Calculated properties

Q: What does HSE06 ΔSCF give for a Si atom (bonded to 3 N at 1.74 to 1.77 Å and 1 Se at 2.19 Å; bonded to the added Se; 6.0 Å into the amorphous Si3N4 from the other interface) at an N dangling bond (backed by two Si) with Se in place of the N (charge 0; 5.6 Å into the amorphous Si3N4 from the interface) in a stack of SiO2 on Si3N4 (remark: atoms' shifts narrowly missed their lab check; one small model of the interface; the frozen core made Si's shifts 12% too large in test molecules)?
A: The Si 2p binding energy shift relative to the average inside the defect-free amorphous Si3N4 is 0.15 eV.

Task: estimate the r²SCAN on PBEsol geometries result for randomly distributed Cl_Zr substitutional defects in Al3Zr (I4/mmm, no. 139) (D0_23 structure, 5.8 defects per 100 lattice sites, i.e. 23% of the Zr sublattice) (remark: many defects may have changed form on relaxing).
Answer: density of states at the Fermi level 0.26 states/(eV atom)

Task: estimate the DFT (r2SCAN) result for an O atom (bonded to 1 Ga and 2 Zn; 2.73 Å from the defect) at an O vacancy (charge +2; the missing O was bonded to 2 Ga and 1 Zn; nearest metals Ga at 2.3 Å, Zn at 2.4 Å, Ga at 2.6 Å, Ga at 3.5 Å and Ga at 3.6 Å) in amorphous In-Ga-Zn-O (In:Ga:Zn = 1:4:1) (remark: such values missed their lab check; a learned potential made the glass).
Answer: ¹⁷O NMR quadrupolar coupling parameter C_Q 5.06 MHz and ηQ 0.49

Q: What does hybrid DFT (HSE06) give for the scandium-fluorine pair (Sc(Ga)–F(i)) in GaN (charge 0, spin 1/2, about Cs symmetry, nucleus: Sc with 1 F at 1.94 Å and 4 N at 2.04 to 2.46 Å, part of the defect, 3.12 Å from the atom with the most spin) (remark: this charge is never the stable one)?
A: The spin density integrated over the atom's Voronoi cell is -0.002 electrons, the PAW-sphere s spin population of the atom is -0.001 electrons and the integrated d spin density inside the atomic PAW sphere is -0.003 electrons.

Task: estimate the r²SCAN+rVV10//rev-vdW-DF2 result for COOH adsorbed on CH2CHCH2-precovered Mo(321) with 2.7 CH2CHCH2 per nm² (supercell area of 1.11 nm²) (remark: the same calculation in rev-vdW-DF2 missed its lab check on clean surfaces).
Answer: reaction energy to form it from the gases H2O, CH4 and H2 0.64 eV and change in adsorption energy relative to the clean surface (positive = weaker binding) 0.22 eV

Q: What does DFT (r2SCAN) give for the magnesium-titanium pair (Mg(Si)–Ti(Si)) in 4H-SiC (P63mc, no. 186) (kk configuration on Si sites, total magnetic moment 2 μ_B for q = 0 and 1 μ_B for q = -1) (remark: the spin is unsure; such values missed their lab check)?
A: The E_rel (q = 0, from the q = -1 geometry) is 0.21 eV, the Huang–Rhys factor S for relaxation in charge state 0 from the geometry of charge state -1 is 3.0, the ħΩ (charge 0, 0/-1 configuration coordinate) is 55 meV, the E_rel (q = -1, from the q = 0 geometry) is 0.24 eV, the Huang–Rhys factor S for relaxation in charge state -1 from the geometry of charge state 0 is 3.2 and the ħΩ (charge -1, 0/-1 configuration coordinate) is 62 meV.

Task: estimate the ωB97M-V/SMD//B3LYP-D4 result for the wet-etch step in which HBr in water breaks the Ge-Se bond of the GeSe cluster model GeH2(OH)-SeGeH3 (explicit solvation by 3 extra waters, 1 molar etchant in preassociated form, direct channel, not via an adduct) (remark: this method missed its lab check; the change with temperature is unreliable; the vibrations don't confirm a saddle).
Answer: free energy of activation ΔG_act (80 °C, max. rise from reactants or any prior minimum) 77.4 kJ/mol and log10 of the per-bond transition state theory rate in s⁻¹ at 80 °C with 1 M preformed etchant complex 1.4

Q: What does DD-PBE0 on HSE06 geometries give for Mo on Al's site in wurtzite AlN (P63mc) (charge -1, spin 2, about C1 symmetry, nucleus: Al with 4 N at 1.86 to 1.91 Å, 3.13 Å from the atom with the most spin) (remark: the isotropic part lacks core polarization)?
A: The a_iso(²⁷Al) is 5.85 MHz and the b(²⁷Al) = (A∥ − A_iso)/2 is 0.45 MHz.

Q: What does PBEsol (partly with r²SCAN force constants) + T-matrix and Boltzmann transport give for a substitutional sulfur impurity at the oxygen site (S(O)) in cassiterite (SnO2) (direction-averaged, at a neutral defect density of 1e20 cm^-3) (remark: the same calculation in r2SCAN missed its lab check)?
A: The κ_lat at 300 K with the defects modeled as pure mass disorder is 37.6 W/mK and the κ_lat at 300 K with the defect modeled as a pure force-constant perturbation is 30.1 W/mK.

Task: estimate the G0W0@ωB97X-D3(BJ)//ωB97X-D3(BJ) result for gaseous SiMe2(tBu) (name: (tert-butyl)dimethylsilicon) (remark: not checked against measurements).
Answer: BE of occupied level 1 (levels counted from the highest, degeneracies grouped) 7.4 eV, BE of occupied level 2 (levels counted from the highest, degeneracies grouped) 9.8 eV, BE of occupied level 3 (levels counted from the highest, degeneracies grouped) 10.0 eV, BE of occupied level 4 (levels counted from the highest, degeneracies grouped) 10.9 eV, BE of occupied level 5 (levels counted from the highest, degeneracies grouped) 11.8 eV and BE of occupied level 6 (levels counted from the highest, degeneracies grouped) 13.1 eV

Q: What does HSE06 on r²SCAN geometries give for an O atom (bonded to 3 In at 2.14 to 2.28 Å) in amorphous indium gallium oxide with an atomic In:Ga ratio of 3:1 (pristine, quenched model 6) (remark: such values missed their lab check; a learned potential made the glass; the sign means little, as η is near 1)?
A: The ¹⁷O NMR quadrupolar coupling parameter C_Q is 3.42 MHz.

Task: estimate the LAK on r²SCAN geometries result for Ce-doped Zn2SnO4 (P4122), 12.5% Ce_Zn, 3.1×10²¹ cm⁻³ (charge-neutral periodic doping, site bonded to 4 oxygen atoms, cell fixed to the undoped r2SCAN lattice, no spin-orbit interaction) (remark: not checked against measurements).
Answer: doping-induced shift of the lowest level of the split valence band edge (majority spin) -0.363 eV, spectral weight w of the lowest-lying sublevel of the majority-spin valence-band edge 10 %, shift of the second-lowest majority-spin VBM-derived level upon doping -0.276 eV, spectral weight of the second-lowest-energy component of the split valence band maximum in the majority-spin channel 16 %, doping-induced shift of the third-lowest split valence-band-edge level (majority spin) -0.210 eV and spectral weight of the third-lowest level into which the valence band edge splits, majority spin 7 %

Task: estimate the LC-ωPBE-D3(BJ)/SMD//B3LYP-D4 result for the wet-etch step in which HF in water breaks the Ga-P bond of the GaP cluster model Ga(OH)2(H2O)-PH2 (with 4 extra explicit water molecules and 1 M etchant, route where the new group first attaches to the metal) (remark: this method missed its lab check; includes the metal's uptake of water; the metal may hold too few waters).
Answer: ΔG_INT1 vs. separate reactants (bond unbroken, no new ligand other than H2O on the metal, 25 °C) -1.3 kJ/mol

Task: estimate the rev-vdW-DF2 on r²SCAN+rVV10 geometries result for the reaction Sn-O + HF → Sn-F + H-O of one molecule with one Sn-O bond in ZnSnO3 (amorphous) (arithmetic mean across 3 typical bonds) (remark: the same calculation in r2SCAN+rVV10 missed its lab check on reaction energies; a learned potential made the glass; the search is unsure in glasses with a metal; many such bonds gave no path; at some sites the attacked bond doesn't fully break; at some sites it includes a lasting rearrangement of the glass).
Answer: reaction energy relative to the gas-phase molecule and the pristine glass (negative = exothermic) -0.12 eV

Task: estimate the PBE0-D3(BJ) on r²SCAN+rVV10 geometries result for the reaction La-O + HCl → La-Cl + H-O of one molecule with one La-O bond in LaAlO3 (amorphous) (arithmetic mean across 3 typical bonds) (remark: the same calculation in r2SCAN+rVV10 missed its lab check on reaction energies; a learned potential made the glass; the search is unsure in glasses with a metal; at some sites the attacked bond doesn't fully break; at some sites it includes a lasting rearrangement of the glass).
Answer: reaction energy relative to the gas-phase molecule and the pristine glass (negative = exothermic) -0.16 eV

Task: estimate the HSE06 (partly with r²SCAN force constants) + T-matrix and Boltzmann transport result for N on Se's site in zinc-blende ZnSe (F-43m) (charge -1, no free-carrier scattering, 1e20 defects/cm³) (remark: the same calculation in r2SCAN missed its lab check on dopants that give free carriers).
Answer: κ_lat at 300 K with the defects modeled as pure mass disorder 16.0 W/mK

Task: estimate the G0W0@ωB97X-D3(BJ)//ωB97X-D3(BJ) result for gaseous Fe(CO)(NO)2 (name: carbonyldinitrosyliron) (remark: not checked against measurements; spin-contaminated).
Answer: BE of occupied level 13 (levels counted from the highest, degeneracies grouped) 16.2 eV, BE of occupied level 14 (levels counted from the highest, degeneracies grouped) 16.2 eV, BE of occupied level 15 (levels counted from the highest, degeneracies grouped) 16.7 eV, BE of occupied level 16 (levels counted from the highest, degeneracies grouped) 17.0 eV, BE of occupied level 17 (levels counted from the highest, degeneracies grouped) 17.0 eV and BE of occupied level 18 (levels counted from the highest, degeneracies grouped) 17.0 eV

Q: What does harmonic transition-state theory on RPBE//rev-vdW-DF2 give for the reaction CH3OH* → CH3O* + H* on Sc/Si-terminated ScSi(010) (axes c < a < b)?
A: The log10 k_fwd (s⁻¹) at 200 °C is 8.3, the log10 k_fwd (s⁻¹) at 300 °C is 9.0, the log10 k_fwd (s⁻¹) at 400 °C is 9.5, the base-10 logarithm of the per-site reverse rate constant in s⁻¹ at 300 °C and unit coverages is -2.6 and the log10 of the probability of reaction per surface impingement from the gas at 300 °C is -3.1.

Q: What does DFT (r2SCAN) give for wurtzite-structure BeO with 25% of its cation sites occupied by Zn (stress-free, Be36Zn12O48 SQS supercell, one configuration) (remark: not checked against measurements)?
A: The a-axis length is 2.830 Å and the unit-cell dimension along the c axis is 4.581 Å.

Q: What does ωB97M-V/SMD//B3LYP-D4 give for the aqueous PAA + HF oxidation of the Ge–Si bond of Ge(OH)3–SiH3, a SiGe cluster model (+3 explicit H2O, [preassociated etchant] = 1 M, stepwise oxidation) (remark: this method missed its lab check)?
A: The electronic energy of the seventh intermediate relative to the separated reactants (with the bond broken and nothing in its place) is -60.0 kJ/mol, the electronic energy of the eighth intermediate relative to the separated reactants (with the bond broken and nothing in its place) is -73.1 kJ/mol, the electronic energy of the ninth transition state relative to the separated reactants (Ge-O forms, O-O breaks and 3 H transfers) is -30.1 kJ/mol and the electronic energy of the post-reactive complex measured from the reactants at infinite separation is -522.3 kJ/mol.

Q: What does RPBE give for a Si dangling bond (backed by two Si and one Ge, a centre of the Pb family) near the interface of Si0.5Ge0.5(001)/SiO2 interface with Si0.5Ge0.5 pseudomorphically strained to Si (0.9 Å into the Si0.5Ge0.5 from interface 1, total charge 0, reaction: Si-H + H′2 → Si-H′ + HH′) (remark: one path at one site in one model; the products have a lower arrangement; the same calculation in HSE06 missed its lab check)?
A: The relative energy of the final state (zero = neutral passivated site alone + H2 gas) is 0.48 eV.

Task: estimate the transition-state theory on HSE06-D3(BJ)//r²SCAN+rVV10 result for the reaction O-Zr(C5H5)(NMe2)2* + H2O → O-Zr(C5H5)(NMe2)(OH)* + HNMe2 (co-reactant's ligand exchange; following O-H* + ZrCp(NMe2)3 → O-Zr(C5H5)(NMe2)2* + HNMe2; the grafted Zr is bonded to one O and one OH of the surface) on amorphous HfO2 with 6.7 OH per nm² (1.19 nm² cell) (remark: r2SCAN+rVV10 missed its lab check on barriers; one patch of a glass that a learned potential made).
Answer: lg(k/s⁻¹) for passage over the barrier from the adsorbed state at 300 °C 7.0 and lg(k/s⁻¹) for passage over the barrier from the adsorbed state at 400 °C 7.7

Task: estimate the rev-vdW-DF2//r²SCAN+rVV10 result for the reaction Mg-O-H* + SiCl4 → Mg-O-SiCl3* + HCl (next cycle's ligand exchange; following O-H* + MgCp2 → O-Mg(C5H5)* + CpH and then O-Mg(C5H5)* + H2O → O-Mg(OH)* + CpH; the grafted Mg is bonded to two O and one OH of the surface) on low-cristobalite SiO2(101) carrying 4.9 single (Q³) SiOH groups per 100 Å² (cell area 1.63 nm²) (remark: r2SCAN+rVV10 missed its lab check on barriers; a higher saddle may lie on the way; the starting surface has a lower form).
Answer: E_act from the largest minimum-to-saddle rise 0.37 eV, saddle-point energy relative to the reactant asymptote -0.92 eV, backward barrier from an intermediate 0.17 eV and overall activation energy (maximum energy increase from any state to any later state, including desorption) 0.65 eV

Task: estimate the ωB97M-V without VV10//ωB97X-D3(BJ) result for gaseous S(NMe2)2 (name: bis(dimethylamido)sulfur).
Answer: electric dipole moment 2.21 D